DFT results

Calculations on Al15C8SbS8 in P1 (spin polarization neglected) with r2SCANh yield a theoretical VBM–CBM gap of 0.51 eV.
Calculations on GdSbO4 in C2/c with HSE06 yield a theoretical VBM–CBM gap of 4.04 eV.